| Formula | Space group | Case | Method | Remark | Result |
|---|---|---|---|---|---|
| Ni2Si | No. 62 | Ta_Si center, element-rich limits at μi = μi(pure element) or where a vacancy formation energy reaches zero, other compounds neglected | RPBE on r2SCAN geometries | not checked against measurements | defect formation energy of dissolved Ta, Ni-rich chemical potentials, bulk Ta reference 0.01 eV; defect formation energy of dissolved Ta, Si-rich chemical potentials, bulk Ta reference 1.55 eV |
| borosilicate glass with 4 B per 15 Si and one extra Ca atom | - | net charge +2, Fermi energy at midgap, cell average over ground-state sites | PBEsol on r2SCAN geometries | not checked against measurements; the glass is a bond-switching model | solution energy with bulk calcium as the reference state -1.43 eV; solution energy relative to a free Ca atom -3.54 eV |
| TaB2 | P6/mmm | Pd on Ta's site | r2SCAN | not checked against measurements; the ideal crystal is unstable in this method | solution energy of Pd relative to bulk Pd and bulk Ta 2.36 eV |
| CTa | No. 225 | Os_Ta center | optB86b-vdW on r2SCAN geometries | not checked against measurements | solution energy of Os relative to bulk Os and bulk Ta 3.89 eV |